Calculations on MoCl5 on hydroxylated wurtzite ZnO(0001) (5.6 bridging OH/nm²) (associative (non-dissociative) adsorption at 0.92 nm⁻²) with r²SCAN+rVV10 (remark: partly dissociated, with a bond stretched by over 18%; the slab has an unscreened polarization field; at best metastable, as a reacted form is lower in r2SCAN+rVV10; a bond of the surface opens) yield a shortest bond from adsorbate Cl to surface Zn of 2.30 angstrom, a shortest bond from adsorbate Mo to surface O of 1.73 angstrom, a smallest H-acceptor separation among surface-donated O-H···Cl hydrogen bonds of 2.29 angstrom and a largest change in Mo–Cl bond distance upon adsorption of 0.441 angstrom. Calculations on the aqueous cleavage of the Mo-O bond of MoO2(OH)-OMoO2OH (a cluster model of MoO3) by two HF (3 further explicit waters, etchant at 1 mol/L, its parts already together, a path on which the metal first binds the new group) with PBE0-D3(BJ)/SMD//B3LYP-D4 (remark: this method missed its lab check; a lower path may exist; the metal has fewer neighbors than in many solids, so may react far more easily than its film; the metal may hold too few waters; ωB97M-V's barriers on metals are below measured ones; forms with a further bridge, which can be much lower, were left out) yield a maximum Gibbs energy rise from the reactants or any minimum to a later transition state at 25 °C of 37.5 kJ mol⁻¹ and a log10 of the Eyring rate constant per bond (s⁻¹) at 25 °C and 1 M preassociated etchant of 6.2. With r²SCAN, we obtain for diffusion of the pair of substitutional Al and a vacancy on Si sites in bulk C54 TiSi2 (remark: not checked against measurements) an activation energy for migration of 0.77 eV. With r²SCAN, we obtain for a nearest-neighbor N(O)–V(Al) pair in rhombohedral LaAlO3 (ground-state configuration in each charge state) (remark: rough, as the host's stress is far from linear; not checked against measurements) a minimum eigenvalue of the elastic dipole tensor P(q = +2), electron chemical potential at the VBM (positive for a defect that expands the host) of 4.3 eV, an intermediate principal value of the elastic dipole tensor (positive = expansive) for charge state +2, Fermi level at the VBM of 8.3 eV and a P_1 in the +2 charge state for E_F = E_v (elastic dipole principal values ordered P_1 ≥ P_2 ≥ P_3, positive for dilatation of the crystal) of 13.6 eV. Calculations on CH3CH2O adsorbed on the Rh(111) surface with 1.9 preadsorbed EtCp ligands per nm² (1.57 nm² surface supercell) with RPBE//rev-vdW-DF2 (remark: the same calculation in rev-vdW-DF2 missed its lab check on clean surfaces; the clean surface's cell may differ in width) yield a ΔE_ads relative to the clean surface (positive = weaker adsorption) of -0.06 eV. Calculations on the surface reaction SiH3CH3* → SiH2CH3* + H* on silicon-terminated CoSi2(111) precovered with 3.4 acac/nm² (1.49 nm² cell, acac: acetylacetonate) with harmonic transition-state theory on optB88-vdW//rev-vdW-DF2 (remark: the same calculation in rev-vdW-DF2 missed its lab check on clean surfaces' barriers; the layer has a lower arrangement that the search missed) yield a log10 of the reactive uptake coefficient at 300 °C, excluding site blocking by the layer of -12.8. With r²SCAN+rVV10 with PBEsol's Born charges and ε∞, we obtain for perovskite CaTiO3 with 1 W for Ti and 1 Ca vacancy in 8 formula units (lowest arrangement found, stress-free, space group P1, pseudocubic axes a ≤ b ≤ c, single domain at 0 K and fixed strain) (remark: this method missed its lab check; the perovskite cell's tilts and polarity may come from its cation order; the cell is polar, so this may be a frozen ferroelectric's response; r2SCAN+rVV10 overestimates undoped CaTiO3's permittivity) an avg. static dielectric constant κ of 134, an a-axis static dielectric constant of 119, a b-axis static k value of 151 and a static dielectric constant along c of 132. Calculations on H2* → 2 H* on aluminum-terminated Al3Ta(110) precovered with 8.6 chlorine atoms per square nanometre (1.4 nm² surface supercell) with rev-vdW-DF2 (remark: the layer has a lower arrangement that the search missed; the surface itself rearranges; may include a further rebuilding of the surface; the saddle is mainly another motion than the bond's breaking) yield a breaking H–H bond length in the transition state of 0.78 angstrom, an absolute value of the transition-state imaginary frequency, frozen slab of 567 cm⁻¹, a net Bader charge on the adsorbate in the activated complex of -0.05 e and a ΔE_ZPE‡ for the forward reaction of 0.02 eV. With ωB97M-V/C-PCM//B3LYP-D4, we obtain for neutral In–Sb bond hydrolysis in In(OH)2(H2O)–SbH2 (InSb cluster model) in water (3 further explicit waters, in pure water, an alternative to the lowest path found, hydrolysis) (remark: this method missed its lab check; rough, as a constrained structure stands in for a saddle; the metal has fewer neighbors than in many solids, so may react far more easily than its film; the metal may hold too few waters; ωB97M-V's barriers on metals are below measured ones) a maximum Gibbs energy rise from the reactants or any minimum to a later transition state at 25 °C of 149.4 kJ mol⁻¹. Calculations on a nearest-neighbor W(Hf)–V(O) pair in baddeleyite-type HfO2 (charge +2, spin 1, on the O site with 3 Hf at a mean 2.08 Å, about C1 symmetry, nucleus: O with 1 W at 2.02 Å and 3 Hf at 2.19 to 2.32 Å, 2.02 Å from the atom with the most spin) with HSE06 yield a ¹⁷O principal hyperfine coupling constant (smallest in magnitude) of 1.54 MHz, a ¹⁷O principal hyperfine coupling constant (middle by magnitude) of -5.96 MHz, a principal component of A(¹⁷O) with the largest absolute value of -7.76 MHz and a core-polarisation term of the isotropic ¹⁷O HFCC of 2.38 MHz. Calculations on O at a vacancy of Nb near Nb on Al's site in cubic Nb-Al compound Nb3Al (Pm-3n) with r²SCAN + defect scattering theory (remark: not checked against measurements; the lattice has imaginary phonons in one or more functionals; may not be converged with the cell's size; may depend on the cell's size) yield a residual resistivity per atomic percent in the dilute limit of 58.5 μΩ cm per at.%. With rev-vdW-DF2, we obtain for the reaction Al(CH3CH(CH2)CH3)2(Cp)* → Al(CH3CH(CH2)CH3)2* + (Cp)* on Al-terminated NiAl(100) (remark: this method missed its lab check; the barrier may be far too high, as the path may not begin at the reactant's lowest pose; the path may not begin at the reactant's pose) a transition-state level on the energy profile, with the gas-phase reactant as zero of -1.63 eV. Calculations on the short-circuited RuO2(100)/Pca2_1-Hf0.5Zr0.5O2(001)/RuO2(100) heterostructure with each electrode terminated by its O plane (8 cation planes thick, ordered alloy, rutile RuO2 strained to fit the film, abrupt single-domain model, polarization counted from cubic fluorite, with 1/2 O removed for each outermost cation at its top interface, polarized away from the top interface) with HSE06 band edges on the r²SCAN+rVV10 line-up (remark: this method missed its lab check; sensitive to spin) yield a Φ_n (P pointing away from the interface) of 2.60 eV, an electron barrier height for polarization directed toward the interface of 2.22 eV, a p-type Schottky barrier with polarisation pointing away from the interface of 3.16 eV and a hole Schottky barrier height with polarization pointing toward the interface of 3.53 eV. With r²SCAN+rVV10, we obtain for polar orthorhombic Hf0.5Zr0.5O2 doped with 6.25% La (cation-site basis) with both compensating (1.56%) and uncompensated (3.12%) vacancies on the O sites (cell relaxed to zero stress, single Hf15Zr15La2O61 SQS, all units switched together through Pbcm, oxygen penetrating the cation planes) (remark: not checked against measurements) an energy barrier for polarization reversal of 123.0 meV per formula unit, an energy difference between the reversed and initial states at fixed dopant positions of 12.1 meV per formula unit and a P_s along c (ΔP/2) of 63.1 μC/cm². Calculations on an N atom (in C2H6N; bonded to 2 C, and to Si of the surface) of reacted Hf(NMe2)4 (split into C6H17HfN3 (on N and Si), H (on N) and C2H6N (on Si)) on pristine β-Si3N4(10-10) (at a coverage of 0.76/nm²) with r²SCAN ΔSCF on r²SCAN+rVV10 geometries (remark: not checked against measurements; other products may be lower) yield a N 1s binding energy shift relative to N bonded to 2 C and one Hf in gas-phase TDMAH of 1.70 eV, a ΔBE_initial(N 1s) relative to N bound to 2 C and Hf in gas-phase TDMAHf of 2.44 eV and a core-hole screening contribution to the N 1s core-level shift with respect to N bound to 2 C and Hf in gas-phase TDMAH of -0.74 eV. With r²SCAN on HSE06 geometries, we obtain for F on O's site next to Mg on Al's site in theta-Al2O3 (C2/m) (charge -1, spin 1/2, on the O site with 3 Al at a mean 1.83 Å and the Al site with 6 O at a mean 1.93 Å, about C1 symmetry, nucleus: Al with 3 O at 1.77 to 1.80 Å and 1 F at 1.89 Å, with the most spin) (remark: this charge is never the stable one; the isotropic part lacks core polarization) an a_iso(²⁷Al) of 583 MHz and a ²⁷Al dipolar hyperfine coupling b (A_∥ = a_iso + 2b) of 25.9 MHz.